Computed values

| Formula | Space group | System | Functional | net magnetization [μB/atom] |
|---|---|---|---|---|
| orthorhombic CoMnSi | - | +3% biaxial strain in the (001) plane, other dimensions held | r²SCAN | 1.33 |
| Cu3Mn2Hf | P4/mmm, No. 123 | on the lattice of HfMn2Zn3 | r²SCAN | 0.09 |